Formula & Space group & Functional & Remark & Formation energy from the elements [eV/atom] \\
\hline
Ti5MoN6 & I4/mmm & PBEsol & - & -0.77 \\
BaSrAl4O8 & P1 & LDA & doubtful: it includes the strain energy of another functional's geometry & -3.32 \\
Ba3ZnHgP4 & Cm & PET-OMAD-S (machine-learned potential) & - & -0.80 \\
PdSbF6 & Fm-3m & r2SCAN+SOC & - & -1.96 \\
Fe5Ir & P4/mmm & r2SCAN+rVV10 & - & -0.09 \\
CaHfS3 & Pnma & PBEsol & - & -1.83 \\
CoTeS2 & R-3m & r2SCAN+rVV10 & - & -0.35 \\
Te3SeO8 & Pm & MACE-MPA-0+D3(BJ) (machine-learned potential) & doubtful: it relaxed to a cell whose proportions differ from the given one's by over 8% & -1.13 \\
Ga12TeSe5S4 & P2/m & MACE-MPA-0 (machine-learned potential) & - & -0.34 \\
Nb6Mn5Ru & Immm & PBEsol & - & -0.16 \\
SrTeO4 (strontium tellurate) & Pbcn & LDA & doubtful: it includes the strain energy of another functional's geometry & -2.16 \\
Tl2VCl3F3 & Fmm2 & SCAN+rVV10 & doubtful: it includes the strain energy of another functional's geometry & -2.03 \\
In8P5As2Sb & Amm2 & r2SCAN & - & -0.34 \\
Cu4MoSO10 & Cm & PBEsol & - & -1.13 \\
Sc4In3N7 & R3 & PBEsol & - & -1.06 \\
SrN (strontium mononitride) & C2/m & optB88-vdW & doubtful: it includes the strain energy of another functional's geometry & -0.98 \\
ZrMoSi & Pnma & r2SCAN & - & -0.77 \\
Ti12HfIn3 & Imm2 & PET-OMat-S (machine-learned potential) & - & -0.09 \\
CsTlTe & P3m1 & PET-MAD-S 1.6 (machine-learned potential) & - & -0.83 \\
Ag2Zn2InGaS6 & P1 & r2SCAN & - & -0.71 \\
Sr2LaAg6 & P6/mmm & PBEsol & - & -0.24 \\
Co6LiZnGa4 & I4/mmm & SevenNet-0 (machine-learned potential) & - & -0.17 \\
CaAu5Ge2 & Immm & HSE06 & doubtful: it includes the strain energy of another functional's geometry & -0.25 \\
Y5RhPd4 & P4/mmm & r2SCAN & - & -0.91 \\
In3Ga5Se4S4 & Pm & rVV10 & - & -0.60 \\
ZrTa5Nb4 & P4/mmm & LDA & doubtful: it includes the strain energy of another functional's geometry & 0.06 \\
RuRh2Ga3 & P4/mmm & PBEsol & - & -0.61 \\
ScPdGa & Pnma & SOGGA & doubtful: it includes the strain energy of another functional's geometry & -0.87 \\
Zr5FePt2 & Pbam & rMS-RPBEl & doubtful: it includes the strain energy of another functional's geometry & -0.61 \\
rhombohedral BiAlO3 & - & WC & doubtful: it includes the strain energy of another functional's geometry & -2.16 \\
Fe2Co2PtNi & P-3m1 & r2SCAN+rVV10 & doubtful: it includes the strain energy of another functional's geometry & -0.16 \\
alpha′-Ag3In & Pm-3m & r2SCAN & - & -0.03 \\